Computed values

4H-SiC (space group P63mc), Ti on Si's site, 4H polytype, quasi-cubic (k) Si site, neutral, averaged over directions / PBEsol (partly with r2SCAN force constants) + T-matrix and Boltzmann transport (remark: the same calculation in r2SCAN missed its lab check; from a small supercell, whose images affect the defect strongly) / lattice thermal conductivity at 300 K (1e17 defects/cm³): 425 W/(m K) / lattice thermal conductivity at 300 K (1e18 defects/cm³): 417 W/(m K) / lattice thermal conductivity at 300 K (1e19 defects/cm³): 365 W/(m K) / lattice thermal conductivity at 300 K (1e20 defects/cm³): 225 W/(m K) / lattice thermal conductivity at 300 K (1e21 defects/cm³): 98.5 W/(m K)